DFT (PBEsol) predicts that a two-dimensional (2D) nanosheet of HfSTe (2L, θ = 180°, Te atop Te) (remark: doubtful) has a work function of 4.93 eV.
DFT (PBEsol) gives PtNi2Cu (P3m1) a density of states within about 0.4 eV of the Fermi level of 1.236 states/eV per atom, a spin polarisation near the Fermi level of -57.39 % and a largest spin moment on one atom of 0.706 μB.
r²SCAN+rVV10 gives a two-dimensional (2D) nanosheet of Ge2Sb2S5 an electron affinity of 4.77 eV.
PBE+D3(BJ) gives a two-dimensional (2D) nanosheet of NbSe2 (parallel-stacked bilayer, Se on top of Se) a work function of 5.56 eV.
PET-MAD-S 1.6 (machine-learned potential) predicts that ordered Mo0.5W0.5B4 (No. 47) (1/1 superlattice) has a formation energy of -0.19 eV per atom.
DFT (PBE) gives Mn6AgZnCN (No. 99) (1/1 superlattice) a density of states within about 0.4 eV of the Fermi level of 0.824 states/eV per atom, a spin polarisation near the Fermi level of -11.60 % and a largest spin moment on one atom of 3.029 μB.
HSE03 predicts that a two-dimensional (2D) nanosheet of Sb2SSeTe has a computed smallest direct gap of 1.294 eV.
PET-OMAD-S (machine-learned potential) gives Pb4GeCSn2 (No. 115) (2/2 superlattice) (remark: doubtful: it relaxed to a cell whose proportions differ from the given one's by over 8%) a volume of 30.9 Å³ per atom.
PBE+D3(BJ) gives a two-dimensional (2D) nanosheet of InS (2L, θ = 180°, S atop S) a lattice constant a of 3.868 Å, a mean distance to the nearest neighbour of 2.534 Å, a height between the outermost atoms of 13.99 Å and a spacing of the two layers' centres of 8.796 Å.
DFT (PBEsol) predicts that a two-dimensional (2D) nanosheet of CdSc2Se4 (bilayer, 0° twist, Se over deeper-lying Se) has an electron affinity of 4.34 eV.
PBE+D3(BJ) predicts that a two-dimensional (2D) nanosheet of ordered In0.5Ga0.5Se (two monolayers stacked with a 180° twist, selenium over hollow sites) (remark: doubtful) has an ionization potential of 5.32 eV.
DFT (PBE) predicts that TiVMo (Imma) has a volume of 16.1 Å³ per atom.
DFT-LDA gives Mo4S4Se3Te (No. 6) a mean electron effective mass of 0.65 electron masses.
DFT (PBE) predicts that Tl2TeCl6 (No. 225) (remark: doubtful: it includes the strain energy of another functional's geometry) has a formation energy of -0.77 eV per atom.
MACE-MPA-0 (machine-learned potential) predicts that ordered Hf0.25Zr0.75C (No. 65) has a formation energy of -0.91 eV per atom.
HSE06 hybrid DFT predicts that a sheet of GeC (two layers, turned 180°, C over C) has an ionization potential of 5.07 eV.
DFT (PBE) predicts that Sc2In2AlGaN6 (No. 25) (2/2 superlattice) has a mean distance from Ga to its 6 nearest neighbours of 2.200 Å.
DFT (PBE) gives BaSrZrSnO6 (No. 25) (2/2 superlattice) a density of 6.043 g/cm³, a mean distance to the nearest neighbour of 2.240 Å, a lattice constant a of 4.187 Å, a lattice constant b of 5.902 Å, a lattice constant c of 11.81 Å and a mean distance from Zr to its 6 nearest neighbours of 2.096 Å.
PBE+D3(BJ) predicts that a two-dimensional (2D) nanosheet of TaS2 has a lattice constant a of 3.312 Å, a mean distance to the nearest neighbour of 2.472 Å and a height between the outermost atoms of 3.135 Å.
PET-MAD-S 1.6 (machine-learned potential) gives TaNbW2Ge2Si6 (No. 6) (1/1 superlattice) a volume of 14.3 Å³ per atom.
DFT (PBEsol) gives ordered In0.5Al0.5As (No. 26) a volume of 25.3 Å³ per atom.
GFN1-xTB (tight binding) predicts that Al2AsP (P-4m2) has a volume of 21.5 Å³ per atom.
DFT (PBE) gives ordered Hf0.75Ti0.25 (No. 123) a density of states within about 0.4 eV of the Fermi level of 1.570 states/eV per atom.
DFT (PBEsol) gives NaLiTaNbO6 (No. 146) (2/2 superlattice) (remark: doubtful) a hole mass (harmonic mean over directions) of 2.815 m_e.
PBE+D3(BJ) predicts that ZrSnSe2S2 (Pm) (1 + 1 superlattice) has a volume of 24.1 Å³ per atom.
optB88-vdW gives ScIn2GaN4 (No. 166) a computed band gap of 1.14 eV.
DFT (PBEsol) predicts that TiPdCdZn (No. 25) (remark: doubtful: the average over energy may be far from the value at the Fermi level itself, and can even change the other way) has a density of states within about 0.4 eV of the Fermi level of 0.760 states/eV per atom.
DFT (PBE) gives heazlewoodite (Ni3S2) (remark: doubtful: it includes the strain energy of another functional's geometry) a formation energy of -0.36 eV per atom. As measured, Ni3S2 (R32) has a formation enthalpy of -216 kJ/mol (298 K).
DFT (PBE) gives AlIn2GaN4 (No. 8) (1/1 superlattice) a hole mass (harmonic mean over directions) of 0.280 m_e.
PET-OMat-S (machine-learned potential) gives Al3Sn (I4/mmm) a formation energy of 0.13 eV per atom.
DFT (PBEsol) predicts that LiCuClBr (No. 6) (1/1 superlattice) has a formation energy of -1.06 eV per atom.
r2SCAN meta-GGA gives HfTiSiGe (No. 6) a density of states within about 0.4 eV of the Fermi level of 0.330 states/eV per atom.